First-principles data

LaY2Mg3Ir3 in #38; r2SCAN; average La Bader charge: 1.31 e; average Y Bader charge: 1.64 e; average Mg Bader charge: 1.46 e; average Ir Bader charge: -2.99 e
Ca5Al in #65; r2SCAN; mean Bader basin volume V_Bader of Ca: 28.6 Å^3; mean Bader basin volume V_Bader of Al: 68.0 Å^3